{"compound": "Si2N2O", "space_group": "Cmc21", "system": "fluorine at the oxygen position (F_O), M_tot = 1 μ_B at q = 0, M_tot = 0 μ_B at q = -1, metastable state at q = 0", "method": "hybrid DFT (HSE06)", "remark": "one charge is never the lowest (negative U); it has rearranged away from the named sites", "mass-weighted displacement ΔQ between the charge states (0/-1) [amu^½ Å]": 6.70, "largest displacement of an atom between the charge states (0/-1) [Å]": 0.89}
{"compound": "NbN", "space_group": "Fm-3m", "system": "under [100] uniaxial compressive stress", "method": "DFT (r2SCAN)", "remark": "in r2SCAN the structure is unstable, or nearly so, even before it's strained", "transverse strain (perpendicular to the load and to [010], at 12% compressive strain) [%]": 3.1, "transverse strain (perpendicular to the load and to [010], at 14% compressive strain) [%]": 4.0, "transverse strain (perpendicular to the load and to [010], at 16% compressive strain) [%]": 4.9, "transverse strain (perpendicular to the load and to [010], at 18% compressive strain) [%]": 6.4, "transverse strain (perpendicular to the load and to [010], at 20% compressive strain) [%]": 8.1, "transverse strain (perpendicular to the load and to [010], at 22% compressive strain) [%]": 9.9}
{"compound": "amorphous CaMgSi2O6", "system": "reaction Ca-O + NH3 → Ca-NH2 + H-O of one molecule with one Ca-O bond, at one 2.31 Å bond picked for a low transition state and for a low product, with the attacked Ca bonded to 6 O, and the leaving O to 1 Si and 2 Ca at angles of 108° and 132° to the bond, in the product", "method": "r2SCAN+rVV10", "remark": "a learned potential made the glass; other bonds change too; the attacked bond doesn't fully break", "distance from the attacked Ca to the leaving O [Å]": 2.50, "distance from the attacked Ca to the molecule's N [Å]": 2.37, "distance from the molecule's N to the transferred H [Å]": 2.38, "distance from the leaving O to the transferred H [Å]": 1.08}
{"compound": "o-ZrO2 (Pca2₁, polar) with 1.56% of O sites vacant and uncompensated", "system": "(001) thin film, ε_biaxial = -2%, Zr32O63 supercell, coherent switching by interchange of the polar and spacer layers", "method": "r2SCAN+rVV10", "volume per cation site (at the transition state) [Å³]": 33.02, "calculated band gap (at the transition state) [eV]": 1.6}
{"compound": "Br/Si(100)-(2×1) (two Br per dimer, one on each atom)", "system": "one impact of a neutral 50 eV Ar atom, perpendicular incidence, path 0.93 Å from Br lying 2.1 Å above the top and 0.70 Å from Si lying at the top itself, slab temperature 0 K", "method": "r2SCAN molecular dynamics", "remark": "one trajectory, not a mean", "kinetic energy of the atoms that stay (at the run's end, after 552 fs) [eV]": 10.09, "gain in potential energy (at the run's end, after 552 fs) [eV]": 15.09, "energy carried off by the damping that stands for the surrounding solid (at the run's end, after 552 fs) [eV]": 17.21}
{"compound": "zinc-blende ZnSe", "space_group": "F-43m", "system": "vacancy of Se next to a vacancy of Se, charge +2, atom: Zn with 2 Zn at 2.57 to 3.28 Å and 2 Se at 2.58 to 2.75 Å, part of the defect", "method": "PBEsol ΔSCF on r2SCAN geometries", "remark": "such values missed their lab check, which had only other elements", "core-level Zn 2p binding-energy shift (relative to the perfect crystal) [eV]": 0.65}
{"compound": "Ir", "space_group": "Fm-3m", "system": "unsupported nanowire of diameter 1.52 nm with its axis along [111], made, periodic cell containing 85 atoms", "method": "DFT (r2SCAN)", "mean change in bond length on relaxing from the ideal cut [%]": -1.2, "largest distance between nuclei across the wire [Å]": 14.0}
{"compound": "α-quartz GeO2", "system": "iron interstitial (Fe_i)", "method": "DFT (r2SCAN)", "remark": "this charge state isn't settled", "distance from the Fe atom to its nearest neighbour, O (charge -1) [Å]": 1.91}